GGA-PBEsol run on orthorhombic HfAl (Cmcm), randomly distributed Hf_Al substitutional defects, 6.2 per 100 lattice sites, or 12% of the Al sites finished: shortest Al–Al distance = 2.58 Å, minimum Al–Hf nearest-neighbor distance = 2.72 Å, shortest Hf–Hf distance = 2.77 Å
GGA-PBEsol run on cubic NiAl (Pm-3m), atomic site-swapping disorder, long-range order parameter 0.00, where 1 is ordered and 0 random (remark: the lattice partly rebuilt itself on relaxing; a cell changed shape, which a film might not allow) finished: shortest Al–Al distance = 2.43 Å, minimum Al–Ni nearest-neighbor distance = 2.25 Å, shortest Ni–Ni distance = 2.30 Å
GGA-PBEsol run on tetragonal W2N (I41/amd), randomly distributed Al_W substitutional defects, 6.2 per 100 lattice sites, or 9% of the W sites finished: shortest Al–Al distance = 2.77 Å, minimum Al–N nearest-neighbor distance = 1.96 Å, minimum Al–W nearest-neighbor distance = 2.62 Å, shortest N–N distance = 2.75 Å, minimum N–W nearest-neighbor distance = 2.05 Å, shortest W–W distance = 2.60 Å
GGA-PBEsol run on cubic RuAl (Pm-3m), atomic site-swapping disorder, long-range order parameter 0.91, where 1 is ordered and 0 random finished: shortest Al–Al distance = 2.60 Å, minimum Al–Ru nearest-neighbor distance = 2.45 Å, shortest Ru–Ru distance = 2.51 Å
GGA-PBEsol run on hexagonal Ru (P63/mmc), randomly distributed Al_Ru substitutional defects, 12.0 per 100 lattice sites finished: shortest Al–Al distance = 2.67 Å, minimum Al–Ru nearest-neighbor distance = 2.59 Å, shortest Ru–Ru distance = 2.54 Å
GGA-PBEsol run on cubic Cu (Fm-3m), randomly distributed Al_Cu substitutional defects, 12.0 per 100 lattice sites finished: shortest Al–Al distance = 2.61 Å, minimum Al–Cu nearest-neighbor distance = 2.45 Å, shortest Cu–Cu distance = 2.47 Å
GGA-PBEsol run on monoclinic CuAl (C2/m), atomic site-swapping disorder, long-range order parameter 0.50, where 1 is ordered and 0 random (remark: not fully relaxed) finished: shortest Al–Al distance = 2.50 Å, minimum Al–Cu nearest-neighbor distance = 2.31 Å, shortest Cu–Cu distance = 2.36 Å
GGA-PBEsol run on cubic RhAl (Pm-3m), randomly distributed Rh_Al substitutional defects, 11.8 per 100 lattice sites, or 24% of the Al sites (remark: a cell changed shape, which a film might not allow) finished: shortest Al–Al distance = 2.74 Å, minimum Al–Rh nearest-neighbor distance = 2.37 Å, shortest Rh–Rh distance = 2.50 Å
GGA-PBEsol run on hexagonal Ti3Al (P63/mmc), randomly distributed Ti_Al substitutional defects, 6.2 per 100 lattice sites, or 25% of the Al sites finished: shortest Al–Al distance = 3.99 Å, minimum Al–Ti nearest-neighbor distance = 2.80 Å, shortest Ti–Ti distance = 2.78 Å
GGA-PBEsol run on Mo3Al in amorphous form, melt-quenched (remark: a learned potential made the glass) finished: shortest Al–Al distance = 2.45 Å, d_min(Al–Mo) = 2.45 Å, shortest Mo–Mo distance = 2.31 Å
GGA-PBEsol run on cubic TiN (Fm-3m), randomly distributed Al_Ti substitutional defects, 12.0 per 100 lattice sites, or 24% of the Ti sites finished: shortest Al–Al distance = 2.86 Å, minimum Al–Ti nearest-neighbor distance = 2.92 Å, minimum Al–N nearest-neighbor distance = 1.99 Å, shortest Ti–Ti distance = 2.86 Å, minimum Ti–N nearest-neighbor distance = 2.02 Å, shortest N–N distance = 2.76 Å
GGA-PBEsol run on tetragonal Re2Al (I4/mmm), randomly distributed Re vacancies, 6.2 per 100 lattice sites, or 9% of the Re sites finished: shortest Al–Al distance = 2.70 Å, minimum Al–Re nearest-neighbor distance = 2.56 Å, shortest Re–Re distance = 2.45 Å
GGA-PBEsol run on tetragonal Ru2Al3 (I4/mmm), randomly distributed Ru_Al substitutional defects, 12.0 per 100 lattice sites, or 20% of the Al sites (remark: a cell changed shape, which a film might not allow) finished: shortest Al–Al distance = 2.59 Å, minimum Al–Ru nearest-neighbor distance = 2.44 Å, shortest Ru–Ru distance = 2.41 Å
GGA-PBEsol run on tetragonal TiAl (P4/mmm), randomly distributed Al vacancies, 2.9 per 100 lattice sites, or 6% of the Al sites finished: shortest Al–Al distance = 2.76 Å, minimum Al–Ti nearest-neighbor distance = 2.77 Å, shortest Ti–Ti distance = 2.77 Å
GGA-PBEsol run on cubic HfN (Fm-3m), randomly distributed Al_Hf substitutional defects, 2.9 per 100 lattice sites, or 6% of the Hf sites finished: shortest Al–Al distance = 3.04 Å, minimum Al–Hf nearest-neighbor distance = 3.11 Å, minimum Al–N nearest-neighbor distance = 2.07 Å, shortest Hf–Hf distance = 3.13 Å, minimum Hf–N nearest-neighbor distance = 2.21 Å, shortest N–N distance = 2.87 Å
GGA-PBEsol run on Cu80Al20 in amorphous form, melt-quenched (remark: one sample is partly crystalline; a learned potential made the glass) finished: shortest Al–Al distance = 2.51 Å, d_min(Al–Cu) = 2.32 Å, shortest Cu–Cu distance = 2.29 Å